Computed values

formula	case	functional	remark	Ru 3d5/2 core-level shift with respect to the substrate line [eV]
pristine RuAl(110)	surface Ru atom (bonded to H, 6 Al and 4 Ru; level with the adsorbate-free surface's top heavy atom; one of 2 alike) beside reacted HBr (split into Br (on Al and Ru) and H (on Ru)), adsorbate coverage of 1.00 per nm²	RPBE ΔSCF on r2SCAN+rVV10 geometries	its lab check passed, but had no case like this; other products may be lower	-0.05